Simulation summary

## AlFI–I bond-breaking step AlFI2* → AlFI* + I* on Al-terminated D023-ZrAl3(110)
optB88-vdW//rev-vdW-DF2 results
remark: the same calculation in rev-vdW-DF2 missed its lab check
activation energy (E_a) relative to the adsorbed reactant state: 0.09 eV
apparent activation energy relative to the gas-phase reactant: -2.51 eV

## bond-breaking step MoO2I2* → MoOI2* + oxygen adatom on molybdenum (110) with a preadsorbed CH3 density of 7.1 nm⁻², 1.12 nm² cell
RPBE//rev-vdW-DF2 results
remark: the saddle has no imaginary mode on a rigid slab
activation energy (E_a) relative to the adsorbed reactant state: 0.61 eV
apparent activation energy relative to the gas-phase reactant: 0.09 eV
TS energy shift, covered minus clean surface, gas-referenced: 3.73 eV

## the reaction Ni(CH2CHCH2)2* → Ni(CH2CHCH2)* + CH2CHCH2* on Ni/Si-terminated NiSi(111) precovered with 1.7 CH2CHCH2 per nm², 1.16 nm² cell
r2SCAN+rVV10//rev-vdW-DF2 results
remark: the same calculation in rev-vdW-DF2 missed its lab check on clean surfaces' barriers; the layer rearranges into a higher form than its reference, and a lower one may exist
activation energy (E_a) relative to the adsorbed reactant state: 0.21 eV
apparent activation energy relative to the gas-phase reactant: -2.17 eV

## CH2CHO* dissociation to CH2CO* + H* at the (111) surface of platinum
r2SCAN+rVV10//rev-vdW-DF2 results
remark: the same calculation in rev-vdW-DF2 missed its lab check
activation energy (E_a) relative to the adsorbed reactant state: 0.32 eV

## elementary step Ir(CH2CHCH2)3* → Ir(CH2CHCH2)2(CH2CHCH)* + H* on O-covered Ir(211) with 7.7 preadsorbed O atoms per nm², 1.82 nm² cell
optB88-vdW//rev-vdW-DF2 results
remark: the same calculation in rev-vdW-DF2 missed its lab check on clean surfaces' barriers
activation energy (E_a) relative to the adsorbed reactant state: 1.08 eV
apparent activation energy relative to the gas-phase reactant: -1.30 eV

## the reaction HCOOH* → CHOH* + O* on Rh(211) precovered with 1.7 acac per nm², 1.78 nm² cell, acac: acetylacetonate
rev-vdW-DF2 results
remark: this method missed its lab check on clean surfaces' barriers
activation energy (E_a) relative to the adsorbed reactant state: 0.94 eV
activation energy of the reverse reaction from the separately adsorbed products: 1.18 eV

## reaction (MeCp)* → cyclo[C(CH2)CHCHCHCH]* + H* on Si-terminated HfSi(210) (axes b < c < a)
rev-vdW-DF2 results
remark: this method missed its lab check
activation energy (E_a) relative to the adsorbed reactant state: 1.03 eV

## conversion of surface-bound AlH(N(CH3)2) to surface-bound Al(N(CH3)2) plus one H adatom on the aluminum/ruthenium-terminated (110) face of RuAl
r2SCAN+rVV10//rev-vdW-DF2 results
remark: the same calculation in rev-vdW-DF2 missed its lab check; the slab's lower magnetic state isn't used; the top lies below the separated reactants or products
activation energy (E_a) relative to the adsorbed reactant state: 0.07 eV